formula	case	functional	remark	total spin population on the B atoms [electrons]	total spin population on the C atoms [electrons]	total spin population on the H atoms [electrons]	total spin population on the N atoms [electrons]
c-boron nitride	hydrogen in an interstitial position complexed with carbon at the nitrogen position (H_i–C_N), q = -1, S = 1/2, approximate Cs symmetry	r2SCAN on HSE06 geometries	this charge is never the stable one	0.69	0.01	0.07	0.23